Simulation summary

Task: estimate the PBEsol result for Ni2Ba3O5 [Cmmm] (on the lattice of Sr3Ni2O5).
Answer: electronic DOS in a window of about ±0.2 eV centered on the Fermi energy 0.655 states/eV per atom, spin polarization around the Fermi energy -27.22 % and largest local magnetic moment (spin contribution) 0.190 μB

Task: estimate the r²SCAN result for AsSe2 [R-3m].
Answer: electronic DOS in a window of about ±0.2 eV centered on the Fermi energy 0.512 states/eV per atom

Task: estimate the v2-sregTM result for BiNiNb2 [P21/m] (+0.5% biaxial strain in the (010) plane).
Answer: electronic DOS in a window of about ±0.2 eV centered on the Fermi energy 0.841 states/eV per atom

Q: What does r²SCAN-L give for Lu2SiSe [R-3m]?
A: The electronic DOS in a window of about ±0.2 eV centered on the Fermi energy is 0.162 states/eV per atom and the mean carrier speed at the Fermi energy is 5.289 10⁵ m/s.

Task: estimate the BLYP result for CdMg5 [Amm2] (remark: doubtful).
Answer: electronic DOS in a window of about ±0.2 eV centered on the Fermi energy 0.362 states/eV per atom

Q: What does mBEEF give for V3TaTi2C4 [P-3m1]?
A: The electronic DOS in a window of about ±0.2 eV centered on the Fermi energy is 0.460 states/eV per atom, the spin polarization around the Fermi energy is 22.92 % and the largest local magnetic moment (spin contribution) is 1.140 μB.

Q: What does PBEsol+SOC give for TiWSiC3 [P3m1]?
A: The electronic DOS in a window of about ±0.2 eV centered on the Fermi energy is 0.391 states/eV per atom.

Q: What does rev-vdW-DF2 give for TaMo2S5Te [P3m1]?
A: The electronic DOS in a window of about ±0.2 eV centered on the Fermi energy is 0.286 states/eV per atom, the G_VRH is 36.50 GPa, the Hill Young's modulus E_H is 89.61 GPa, the single-crystal elastic constant C11 is 196.9 GPa, the single-crystal elastic constant C12 is 53.47 GPa and the single-crystal elastic constant C13 is 14.11 GPa.

Q: What does r²SCAN+rVV10 give for ReNb8 [I4/mmm] (at 16 GPa)?
A: The electronic DOS in a window of about ±0.2 eV centered on the Fermi energy is 0.972 states/eV per atom.

Q: What does r²SCAN+rVV10 give for NiPtBi3 [P21/m] (at 2 GPa)?
A: The electronic DOS in a window of about ±0.2 eV centered on the Fermi energy is 0.457 states/eV per atom.

Q: What does rMS-RPBEl give for Pt8NbTa [Cmmm] (remark: doubtful: the average over energy may be far from the value at the Fermi level itself, and can even change the other way)?
A: The electronic DOS in a window of about ±0.2 eV centered on the Fermi energy is 1.160 states/eV per atom.

Q: What does PBEsol give for Ti3NbCoAl5 [P4mm] (-3% uniaxial strain along [001])?
A: The electronic DOS in a window of about ±0.2 eV centered on the Fermi energy is 0.785 states/eV per atom, the strain energy is 6.537 meV per atom and the applied uniaxial stress (σ > 0 for tension) is -3.831 GPa.

Task: estimate the HLE17 result for In2S2Te [R3m] (-2.25% uniaxial strain along [0001]).
Answer: electronic DOS in a window of about ±0.2 eV centered on the Fermi energy 0.226 states/eV per atom

Task: estimate the HSE06 result for Y2CoCu [P4/mmm] (remark: not the ground state).
Answer: electronic DOS in a window of about ±0.2 eV centered on the Fermi energy 0.514 states/eV per atom, spin polarization around the Fermi energy 6.68 % and largest local magnetic moment (spin contribution) 1.787 μB

Task: estimate the r²SCAN+SOC result for Bi2AsTe [R-3m] (remark: doubtful).
Answer: electronic DOS in a window of about ±0.2 eV centered on the Fermi energy 0.511 states/eV per atom and mean carrier speed at the Fermi energy 7.673 10⁵ m/s

Task: estimate the optB88-vdW result for HgKBr3 [Pm-3m].
Answer: electronic DOS in a window of about ±0.2 eV centered on the Fermi energy 0.160 states/eV per atom

Task: estimate the r²SCAN result for Ni2PdSi2 [I4/mmm].
Answer: electronic DOS in a window of about ±0.2 eV centered on the Fermi energy 0.585 states/eV per atom

Task: estimate the vdW-DF result for IrTi7 [I4/mmm].
Answer: electronic DOS in a window of about ±0.2 eV centered on the Fermi energy 1.728 states/eV per atom

Q: What does LDA give for Mo4AuGeC2 [P-6m2] (-2.4% uniaxial strain along [11-20])?
A: The electronic DOS in a window of about ±0.2 eV centered on the Fermi energy is 0.582 states/eV per atom.

Task: estimate the HSE06 result for BiInHf6 [Pm-3] (on the lattice of Ti6InBi).
Answer: electronic DOS in a window of about ±0.2 eV centered on the Fermi energy 0.725 states/eV per atom

Q: What does PBEsol+SOC give for Ga2Co5Mn [I4/mmm]?
A: The electronic DOS in a window of about ±0.2 eV centered on the Fermi energy is 0.825 states/eV per atom, the largest local magnetic moment (spin contribution) is 2.819 μB and the maximum on-site orbital magnetic moment (absolute value) is 0.069 μB.

Q: What does r²SCAN give for CdCu7 [Fm-3m]?
A: The electronic DOS in a window of about ±0.2 eV centered on the Fermi energy is 0.300 states/eV per atom.

Q: What does HSE06 give for GaInNb6 [Pm-3] (remark: doubtful: the cell's symmetry or starting geometry may have kept it from a lower structure)?
A: The electronic DOS in a window of about ±0.2 eV centered on the Fermi energy is 0.992 states/eV per atom.

Q: What does PBEsol+SOC give for Al2FePd6 [Fmmm]?
A: The electronic DOS in a window of about ±0.2 eV centered on the Fermi energy is 0.668 states/eV per atom, the largest local magnetic moment (spin contribution) is 3.114 μB and the maximum on-site orbital magnetic moment (absolute value) is 0.045 μB.

Task: estimate the r²SCAN result for InLaCa2Si [I4mm].
Answer: electronic DOS in a window of about ±0.2 eV centered on the Fermi energy 0.949 states/eV per atom

Q: What does r²SCAN give for Ga3Cu [Cmmm] (remark: doubtful: it relaxed to a cell whose proportions differ from the given one's by over 8%)?
A: The electronic DOS in a window of about ±0.2 eV centered on the Fermi energy is 0.320 states/eV per atom and the mean carrier speed at the Fermi energy is 11.58 10⁵ m/s.

Q: What does PBEsol give for Ti4AuHgC2 [P-6m2]?
A: The electronic DOS in a window of about ±0.2 eV centered on the Fermi energy is 0.670 states/eV per atom.

Task: estimate the LDA result for MoWSnS6 [P3m1].
Answer: electronic DOS in a window of about ±0.2 eV centered on the Fermi energy 0.279 states/eV per atom

Q: What does LDA (VWN) give for PbSnV6 [Pm-3]?
A: The electronic DOS in a window of about ±0.2 eV centered on the Fermi energy is 1.643 states/eV per atom.

Q: What does LAK give for InPtZrLi [P4/nmm]?
A: The electronic DOS in a window of about ±0.2 eV centered on the Fermi energy is 0.152 states/eV per atom.

Task: estimate the HSE12s result for BiRu2BaP [I4mm].
Answer: electronic DOS in a window of about ±0.2 eV centered on the Fermi energy 0.358 states/eV per atom, G_VRH 34.00 GPa, Hill Young's modulus E_H 87.90 GPa, single-crystal elastic constant C11 137.9 GPa, single-crystal elastic constant C12 78.15 GPa and single-crystal elastic constant C13 55.45 GPa

Task: estimate the LAK result for Sn2Ag3Ni3 [P4mm].
Answer: electronic DOS in a window of about ±0.2 eV centered on the Fermi energy 0.534 states/eV per atom